Lu$_2$MgGe$_2$ (P4/mbm), substitutional indium on the germanium site, 1 in 12; DFT (r2SCAN); lattice constant a: 7.143 Å; lattice constant c: 4.163 Å; mean distance from the doped site to its 9 nearest neighbours: 2.945 Å; change in volume per atom: 1.776 %